First-principles data

formula; space group; system; functional; remark; result
O1 Sr1; -; (10-11) slab, about 15 Å thick, with sulfur in place of the outermost oxygen; PBEsol; -; E_vac − E_VBM 6.43 eV
rhombohedral Al1 Sr1; R-3m; -; HSE03; -; calculated electronic band gap 0.00 eV
rhombohedral Li1 Lu1 Te2 (11-20) surface; R-3m; film 10.5 angstroms in thickness; LDA; -; E_vac − E_VBM 4.95 eV
tetragonal In1 Pd4 Y5; P4/mmm; -; PBEsol; -; DOS within ~0.2 eV of E_F 0.623 states/eV per atom
tetragonal As1 La1 O1 Rh1 (100) surface; P4/nmm; film 4.1 angstroms in thickness; AM05; -; WF 3.97 eV
tetragonal Co2 Ir1 Mo1; P4/mmm; Rh_Ir, on 1 of 8 sublattice sites; PBEsol; -; "lattice parameter a 3.684 Å; unit cell dimension c 3.609 Å; ⟨d⟩ from the doped site to its 12 NNs 2.587 Å; relative change in mean atomic volume -0.168 %"
tetragonal Ga1 Ge1 Mn2; I4mm; -; PBEsol; -; magnetization M 0.00 μ_B/atom
hexagonal Cu3 Si2 Sr1; P63/mmc; -; HSE06; -; DOS within ~0.4 eV of E_F 0.306 states/eV per atom
tetragonal Rh1 Ta2 Zr2 (110) surface; I4/mmm; film 7.0 angstroms in thickness; PBEsol; -; DOS within ~0.2 eV of E_F 1.158 states/eV per atom
TaIrSi; Pnma; (001) surface, 7.3 Å film; LDA; doubtful: it includes the strain energy of another functional's geometry; surface formation energy 3.16 J/m^2
LaY2Li3; P4/mmm; -; r²SCAN; -; calculated electronic band gap 0.00 eV
orthorhombic Cd5 Hg6 Se4 Te8 Zn1; Fmm2; -; PBEsol; -; calculated electronic band gap 0.00 eV
tetragonal Al2 Pt1 Ru1; P4/mmm; -; optPBE-vdW; -; DOS within ~0.4 eV of E_F 0.199 states/eV per atom
tetragonal Ga2 Ge1 Se1 (110) surface; I-42d; film 6.1 angstroms in thickness; HSE06; -; surface formation energy 0.61 J/m^2
Ca3Ga2P4; C2/c; -; MACE-MPA-0+D3(BJ) (machine-learned potential); -; cell volume per atom 21.6 Å^3/atom
Pb3S2Se; P21/m; -; HSE06; -; ΔE_f -0.57 eV/atom
orthorhombic Au12 Cu1 In3; Amm2; Va_Au^0 (site 1 of 7), supercell of 32 atoms; r²SCAN; -; "mean outward displacement of first-shell atoms from the defect site -0.056 Å; largest host-atom relaxation distance 0.159 Å"
L12 Fe3Ga; -; -; r²SCAN; -; magnetization M 1.82 μ_B/atom
LiAuS2; C2/m; (100) surface, 6.7 Å film; HSE06; doubtful: two programs disagree under PBEsol; shortest interatomic distance 2.353 Å
1T-TiS2; -; Hf_Ti, on 1 of 9 sublattice sites; HSE06+D3(BJ); doubtful: it includes the strain energy of another functional's geometry; substitution energy E_sub -0.66 eV
monoclinic Mo2 Si6 Ta1 (100) surface; C2/m; film 11.8 angstroms in thickness; vdW-DF3-opt1; doubtful: it includes the strain energy of another functional's geometry; surface formation energy 2.65 J/m^2
orthorhombic P1 Pd2 Sn1; Pnma; -; PBEsol; -; cell volume per atom 17.4 Å^3/atom
tetragonal Al5 Ba2 In1 Mn2; I4/mmm; -; HSE06; -; calculated electronic band gap 0.00 eV
triclinic Hg1 Se3 Zn2; P1; -; TM; doubtful: it includes the strain energy of another functional's geometry; ΔE_f -0.36 eV/atom